Computed values

* gas-phase protolysis Ni(CH2CHCH2)Cp + CH3CH(CH3)OH → Ni(CH3CH(CH3)O)Cp + CH3CHCH2: PW6B95-D3(BJ)//ωB97X-D3(BJ) (remark: the same calculation in ωB97M-V missed its lab check on transition metals' reaction enthalpies) reaction enthalpy ΔHr (298 K) 6.2 kJ mol⁻¹